1. Al2 Cu4 Y1 (No. 139): r²SCAN W$_{adh}$ with Al(111) (DFT, r²SCAN) 2.65 J/m^2
2. C3 Se2 Y6 (No. 12): r²SCAN W$_{adh}$ with Al(111) (DFT, r²SCAN) 1.17 J/m^2
3. α-WSi$_2$: r²SCAN W$_{adh}$ with Al(111) (DFT, r²SCAN) 2.52 J/m^2
4. Ca1 N1 Ni1 (No. 131): r²SCAN W$_{adh}$ with Al(111) (DFT, r²SCAN) 0.80 J/m^2, r2SCAN interface energy with Al(111) 1.59 J/m^2, W$_{ad}$/W$_{coh}$ with Al(111) (r2SCAN) 0.42
5. Ca3 Hg1 (No. 62): r²SCAN W$_{adh}$ with Al(111) (DFT, r²SCAN) 1.32 J/m^2, r2SCAN interface energy with Al(111) 0.25 J/m^2, W$_{ad}$/W$_{coh}$ with Al(111) (r2SCAN) 0.70
6. N3 Y2 Zr1 (No. 12), partner: Al(111): r²SCAN W$_{adh}$ with Al(111) (DFT, r²SCAN) 1.09 J/m^2, W$_{ad}$/W$_{coh}$ with Al(111) (r2SCAN) 0.58, r2SCAN interface energy with Al(111) 1.13 J/m^2